Computed values

When Pt (Fm-3m) is measured, the mean surface energy is 2.28 J/m² (polycrystal). With r²SCAN+SOC, we obtain for the (311) facet of platinum (Pt) (space group Fm-3m) (9.5 Å film) a surface formation energy of 2.02 J m-2.

With DFT-HSE06, we obtain for the (010) facet of Al2In3P3Sb2 (space group Cm) (6.3 Å film) a surface formation energy of 0.63 J m-2.

With r²SCAN+rVV10, we obtain for the (110) surface of Ti2NbIn (space group Fm-3m) (4.6 Å film) a surface formation energy of 2.01 J m-2.

Calculations on the (110) surface of TaV2W3 (space group P4/mmm) (8.8 Å film) with DFT-HSE06 (remark: doubtful: it includes the strain energy of another functional's geometry) yield a surface formation energy of 3.17 J m-2.